We ran r²SCAN+D4 on tetragonal Ti2Na2As2O (space group I4/mmm) and found that its calculated Eg (direct) is 0.32 eV. We ran r²SCAN0 on chalcopyrite CdGeAs2 (space group I-42d) and found that its calculated energy gap is 1.36 eV. When CdGeAs2 (I-42d) is measured, the band gap is 0.52 eV (298 K).